First-principles data

Crystal, Space group, System, Functional, Remark, Result
ordered InAs0.5Sb0.5(100) surface, P4/nmm, film 8.5 angstroms in thickness, TASK, doubtful, density of states within about 0.2 eV of the Fermi level 0.320 states/eV per atom
Ag4In(10-11) surface, R-3m, film 7.7 angstroms in thickness, DFT (LDA), -, density of states within about 0.2 eV of the Fermi level 0.346 states/eV per atom
TaNi6Cu5(001) surface, P2/m, film 6.1 angstroms in thickness, r²SCAN+rVV10, doubtful, density of states within about 0.2 eV of the Fermi level 0.598 states/eV per atom
HfCoSi(010) surface, Pnma, film 7.6 angstroms in thickness, vdW-DF-C09, -, density of states within about 0.2 eV of the Fermi level 0.756 states/eV per atom
ZrNbMn4(10-10) surface, P-3m1, film 8.3 angstroms in thickness, DFT-r2SCAN, -, density of states within about 0.2 eV of the Fermi level 0.915 states/eV per atom; spin polarisation near the Fermi level 1.85 %; largest spin moment on one atom 3.986 μB
Ba2SrZn2Ga2(11-20) surface, R-3m, film 9.0 angstroms in thickness, DFT-r2SCAN, -, density of states within about 0.2 eV of the Fermi level 0.797 states/eV per atom
V5MnFe4, P4/mmm, "(110) surface, 6.0 Å film", DFT-r2SCAN, doubtful, density of states within about 0.2 eV of the Fermi level 0.778 states/eV per atom; spin polarisation near the Fermi level -29.09 %; largest spin moment on one atom 3.499 μB
vanadium (V), Fd-3m, "(001) slab, film 8.0 angstroms in thickness", DFT-PBEsol, -, density of states within about 0.2 eV of the Fermi level 1.211 states/eV per atom
IrCuB(100) surface, Fdd2, film 8.6 angstroms in thickness, r²SCAN+SOC, -, density of states within about 0.2 eV of the Fermi level 0.343 states/eV per atom
La4Ga2Al(10-11) surface, R-3m, film 4.4 angstroms in thickness, DFT-HSE06, -, density of states within about 0.2 eV of the Fermi level 0.993 states/eV per atom
MgSc4C2S, P-6m2, "(11-20) surface, 8.4 Å film", DFT-PBEsol, -, density of states within about 0.2 eV of the Fermi level 0.532 states/eV per atom
V4AuAlC2, P-6m2, -, DFT-PBEsol, -, density of states within about 0.2 eV of the Fermi level 0.475 states/eV per atom; shear modulus (Hill average) 121.7 GPa; Young's modulus (Hill average) 303.6 GPa; elastic constant C11 373.2 GPa; elastic constant C12 108.5 GPa; elastic constant C13 123.1 GPa
AgCu3Ni2Sn2(11-20) surface, R-3m, film 6.4 angstroms in thickness, DFT-r2SCAN, doubtful, density of states within about 0.2 eV of the Fermi level 0.409 states/eV per atom
Hf3Zn2(101) surface, P4/mmm, film 6.3 angstroms in thickness, DFT-PBEsol, -, density of states within about 0.2 eV of the Fermi level 1.111 states/eV per atom
ordered Hf0.5Zr0.5Ag(110) surface, P4mm, film 12.1 angstroms in thickness, r²SCAN+SOC, -, density of states within about 0.2 eV of the Fermi level 0.645 states/eV per atom
YNiIn2(001) surface, Cmcm, film 7.3 angstroms in thickness, DFT-PBEsol, -, density of states within about 0.2 eV of the Fermi level 0.883 states/eV per atom